First-principles data

rev-vdW-DF2//r2SCAN+rVV10 gives the reaction CCTBA → Co2(CO)5(C6H10)* + CO* (CCTBA = dicobalt hexacarbonyl tert-butylacetylene) on clean Ru(0001) surface (simulation cell cross-section 1.01 nm²) (remark: not checked against measurements; other bonds change too) an adsorbed-product state energy with respect to the isolated reactants (with annealing of the surface) of -6.69 eV.
optB88-vdW//rev-vdW-DF2 predicts that the elementary step cyclo[C(CHCH₂)CHCHCHCH]* + O* -> cyclo[C(CHCH)CHCHCHCH]* + OH* on the Mo(110) surface (remark: not checked against measurements) has a surface reaction energy ΔE, each adsorbate in its own cell of 0.79 eV.